Simulation summary

SiO2 on Si(001) (model 4), Si atom (bonded to 4 O at 1.60 to 1.63 Å; 3.0 Å from the defect's centre; 5.7 Å into the amorphous SiO2 from the interface) at a Si dangling bond (backed by three O) (charge 0; spin moment 1 μB; 3.3 Å into the amorphous SiO2 from the interface) in a stack by r²SCAN ΔSCF on HSE06 geometries (remark: atoms' shifts narrowly missed their lab check; one small model of the interface; the mean of any spin-split line; the frozen core made Si's shifts 12% too large in test molecules) → change in the same atom's Si 2p binding energy on introducing the defect -0.03 eV
Si₀.₇₅Ge₀.₂₅(001)/SiO₂ heterostructure with the Si₀.₇₅Ge₀.₂₅ epitaxially strained to Si, Si atom (bonded to 2 O at 1.64 to 1.65 Å and 2 Si at 2.36 Å; 5.6 Å from the defect's centre; 0.7 Å into the Si0.75Ge0.25 from the interface) at interstitial H (charge -1; 0.2 Å into the amorphous SiO2 from the interface) in a stack by PBEsol ΔSCF on HSE06 geometries (remark: atoms' shifts narrowly missed their lab check; one small model of the interface; the alloy is an ordered stand-in; the frozen core made Si's shifts 12% too large in test molecules) → shift in the silicon 2p core-electron binding energy from its mean inside the pristine Si₀.₇₅Ge₀.₂₅ 1.56 eV, silicon 2p chemical shift excluding final-state screening, referred to the average photoemission line inside the Si₀.₇₅Ge₀.₂₅ without the defect 0.86 eV, Si 2p core-level shift due to final-state screening, measured from the interior average of the Si₀.₇₅Ge₀.₂₅ with the defect absent 0.70 eV
4H-SiC in P63mc, O on C's site next to interstitial O, 4H polytype, charge 0, on the C site with 4 Si at 1.89 Å, atom: Si with 1 O at 1.62 Å and 3 C at 1.85 to 1.90 Å, 1.6 Å from the defect by r²SCAN ΔSCF (remark: such values missed their lab check; the frozen core may make Si's shifts 10 to 20% too large) → Si 2p BE shift referenced to the same crystallographic site in the pristine host 0.48 eV, Si 2p BE shift referenced to the mean over Si sites in the pristine host 0.46 eV, Si 2p initial-state CLS vs. the equivalent site in defect-free bulk 0.28 eV, screening contribution to the Si 2p binding-energy shift with respect to the corresponding site in the pristine crystal 0.20 eV
SiO₂ on the {0001} faces of 4H-SiC, Si atom (bonded to 1 H at 1.70 Å and 3 C at 1.80 to 1.83 Å; bonded to the added H; 6.1 Å into the 4H-SiC from the interface at the Si face (0001) of 4H-SiC) at interstitial H (charge +1; 4.5 Å into the 4H-SiC from the interface at the Si face (0001) of 4H-SiC) in a stack by HSE06 ΔSCF (remark: atoms' shifts narrowly missed their lab check; one small model of the interface; the frozen core made Si's shifts 12% too large in test molecules) → change in the same atom's Si 2p binding energy on introducing the defect 1.20 eV
diamond cubic Si in Fd-3m, Al on Si's site next to interstitial O, charge -1, atom: Si with 3 Si at 2.30 to 2.34 Å, 1 Al at 2.40 Å and 1 O at 2.95 Å, 2.4 Å from the defect by HSE06 ΔSCF on r²SCAN geometries (remark: such values missed their lab check; one k-point can split like atoms by about 0.3 eV; the frozen core may make Si's shifts 10 to 20% too large) → Si 2p core-electron binding energy shift (ΔCEBE) relative to the pristine lattice -1.08 eV
HfO2/SiO2 on Si(001) (model 2), Si atom (bonded to 1 H at 1.49 Å and 3 Si at 2.32 to 2.37 Å; 0.7 Å into the Si from the Si/SiO2 interface at the channel's upper face) in a stack by HSE06 ΔSCF (remark: atoms' shifts narrowly missed their lab check; one small model of the interface; the frozen core made Si's shifts 12% too large in test molecules) → Si 2p CLS vs. mean BE inside the Si 0.08 eV
alpha-quartz O₂Si, F–F defect pair (FO–FO), charge 0, atom: Si with 1 F at 1.60 Å, 2 O at 1.62 to 1.63 Å and 1 Si at 2.33 Å, 1.1 Å from the defect by r²SCAN ΔSCF (remark: such values missed their lab check; the frozen core may make Si's shifts 10 to 20% too large) → Si 2p core-electron binding energy shift (ΔCEBE) relative to the pristine lattice -0.52 eV, initial-state contribution to the Si 2p core-level shift relative to the perfect crystal -0.20 eV, final-state term of the Si 2p CLS (referenced to the defect-free bulk) -0.32 eV
Si4O5N2 on Si(001), Si atom (bonded to 3 N at 1.73 to 1.76 Å and 1 Si at 2.38 Å; 1.5 Å from the defect's centre; 2.7 Å into the amorphous Si4O5N2 from the interface) at an O vacancy (charge 0; 1.3 Å into the amorphous Si4O5N2 from the interface) in a stack by PBEsol ΔSCF on HSE06 geometries (remark: atoms' shifts narrowly missed their lab check; one small model of the interface; the frozen core made Si's shifts 12% too large in test molecules; includes this model's interface dipole) → Si 2p binding energy shift with respect to the average in the interior of defect-free silicon 1.72 eV, silicon 2p chemical shift excluding final-state screening, referred to the average photoemission line inside the Si without the defect 0.62 eV, final-state component of the Si 2p CLS (vs. defect-free Si interior average) 1.10 eV
a-HfO₂/a-SiO₂ stack, Si atom (bonded to 4 O at 1.58 to 1.71 Å; 3.1 Å from the defect's centre; 0.4 Å into the amorphous SiO2 from the interface) at interstitial H (charge +1; 2.3 Å into the amorphous SiO2 from the interface) in a stack by HSE06 ΔSCF (remark: atoms' shifts narrowly missed their lab check; one small model of the interface; includes a wider rearrangement of the stack; atoms move off their sites; the frozen core made Si's shifts 12% too large in test molecules) → silicon 2p binding energy minus its average over the interior of the amorphous SiO₂ lacking the defect 0.03 eV